Simulation summary

Within r2SCAN meta-GGA, tetragonal CaAu2F8 (P4/mcc) (remark: without LO-TO splitting) is found to have a highest phonon wavenumber at q = 0 (without LO–TO splitting) of 644 cm^-1.
Within r²SCAN+rVV10, monoclinic CaSeO4·2H2O (C2/c) (remark: without LO-TO splitting) is found to have a highest phonon wavenumber at q = 0 (without LO–TO splitting) of 3575 cm^-1.